First-principles data

compound & symmetry & system & theory & remark & result \\
\hline
ZrTi$_{6}$N$_{7}$ & C2/m & +1.5% biaxial strain in the (001) plane, other dimensions held & SevenNet-l3i5 (machine-learned potential) & - & strain-induced change in total energy 8.815 meV per atom; average in-plane normal stress (+ tensile, − compressive) 9.161 GPa \\
rhombohedral AgBiSe$_{2}$ & - & +1.2% biaxial strain in the (11-20) plane & PBEsol & - & strain-induced change in total energy 1.997 meV per atom; average in-plane normal stress (+ tensile, − compressive) 1.076 GPa \\
24R-SiC & R3m & +0.75% biaxial strain in the (0001) plane & PBEsol & - & strain-induced change in total energy 2.091 meV per atom; average in-plane normal stress (+ tensile, − compressive) 4.327 GPa \\
Y$_{2}$Ni$_{2}$BiSb & R3m & +3% biaxial strain in the (0001) plane, other dimensions held & PET-OMat-S (machine-learned potential) & - & strain-induced change in total energy 23.01 meV per atom; average in-plane normal stress (+ tensile, − compressive) 5.207 GPa \\
In$_{3}$GaSbAs$_{3}$ & Pm & -1.5% biaxial strain in the (001) plane & PBE & - & strain-induced change in total energy 3.988 meV per atom; average in-plane normal stress (+ tensile, − compressive) -1.428 GPa \\
IrCu & P-6m2 & +2.25% biaxial strain in the (0001) plane, other dimensions held & PET-OMat-S (machine-learned potential) & - & strain-induced change in total energy 22.70 meV per atom; average in-plane normal stress (+ tensile, − compressive) 11.46 GPa \\
Ti$_{3}$MoAl$_{8}$ & Amm2 & +1.5% uniaxial strain along [100] & EAM (force field) & - & strain-induced change in total energy 0.343 meV per atom; longitudinal stress in uniaxial tension (+) or compression (−) 0.377 GPa \\
Ge$_{3}$BiGaTe$_{6}$ & R3m & -1.2% biaxial strain in the (0001) plane & rev-vdW-DF2 & - & strain-induced change in total energy 1.835 meV per atom; average in-plane normal stress (+ tensile, − compressive) -0.797 GPa \\
TaWSe$_{4}$ & Pmmn & +2% uniaxial strain along [001] & PBE+D3(BJ) & - & strain-induced change in total energy 3.837 meV per atom; longitudinal stress in uniaxial tension (+) or compression (−) 3.051 GPa \\
rock-salt TiN & Fm-3m & -0.5% uniaxial strain along [001] & GFN1-xTB (tight binding) & - & strain-induced change in total energy 0.101 meV per atom; longitudinal stress in uniaxial tension (+) or compression (−) -1.335 GPa \\
ZnTiO3 & Pna21 & -1.5% biaxial strain in the (001) plane & PBE & - & strain-induced change in total energy 2.920 meV per atom; average in-plane normal stress (+ tensile, − compressive) -3.139 GPa \\
MoFe$_{2}$Al & I4/mmm & +1.5% biaxial strain in the (001) plane & MACE-MPA-0 (machine-learned potential) & doubtful & strain-induced change in total energy 4.348 meV per atom; average in-plane normal stress (+ tensile, − compressive) 3.695 GPa \\
MgHgF$_{4}$ & Cmmm & +1.6% biaxial strain in the (100) plane, other dimensions held & LDA & - & strain-induced change in total energy 4.611 meV per atom; average in-plane normal stress (+ tensile, − compressive) 4.032 GPa \\
Si11GeN16 & P1 & +2% uniaxial strain along [001] & PBEsol & - & strain-induced change in total energy 4.201 meV per atom; longitudinal stress in uniaxial tension (+) or compression (−) 6.435 GPa \\
NaNbO$_{3}$ & R3m & +1.2% biaxial strain in the (11-20) plane & PET-OMat-S (machine-learned potential) & - & strain-induced change in total energy 2.277 meV per atom; average in-plane normal stress (+ tensile, − compressive) 2.270 GPa \\
Cs2TiF6 & P-3m1 & +1.2% uniaxial strain along [1-100] & PBEsol & - & strain-induced change in total energy 0.381 meV per atom; longitudinal stress in uniaxial tension (+) or compression (−) 0.396 GPa \\
Hf3S3Te2Se & P31m & -2% uniaxial strain along [11-20] & PBE+D3(BJ) & - & strain-induced change in total energy 3.082 meV per atom; longitudinal stress in uniaxial tension (+) or compression (−) -1.947 GPa \\
Sr$_{3}$HfTi$_{2}$O$_{9}$ & P4/mmm & +1.6% biaxial strain in the (110) plane & r²SCAN & - & strain-induced change in total energy 6.923 meV per atom; average in-plane normal stress (+ tensile, − compressive) 5.601 GPa \\
MgZn$_{2}$O$_{3}$ & Imm2 & +3.6% shear strain between [001] and [100] & PBE & - & strain-induced change in total energy 3.416 meV per atom; τ 2.473 GPa \\
SnSi3C2Ge2 & Pm & +3.6% shear strain between [001] and [010] & PBEsol & - & strain-induced change in total energy 3.341 meV per atom; τ 1.894 GPa \\
SnGe$_{2}$Si$_{3}$N$_{8}$ & C2 & -2% biaxial strain in the (001) plane & SevenNet-l3i5 (machine-learned potential) & - & strain-induced change in total energy 11.61 meV per atom; average in-plane normal stress (+ tensile, − compressive) -8.373 GPa \\
In$_{2}$Ga$_{2}$SSe$_{3}$ & P3m1 & -1% uniaxial strain along [11-20] & PBEsol & doubtful: it includes the strain energy of another functional's geometry & strain-induced change in total energy -0.107 meV per atom \\
Zr$_{2}$SiPb & Pmn2$_{1}$ & -1% uniaxial strain along [010] & PBEsol & - & strain-induced change in total energy 0.669 meV per atom; longitudinal stress in uniaxial tension (+) or compression (−) -1.008 GPa \\
IrCu$_{2}$ & P$\bar{3}$m1 & -1.5% biaxial strain in the (0001) plane & CHGNet 0.3.0 (machine-learned potential) & - & strain-induced change in total energy 7.212 meV per atom; average in-plane normal stress (+ tensile, − compressive) -6.628 GPa \\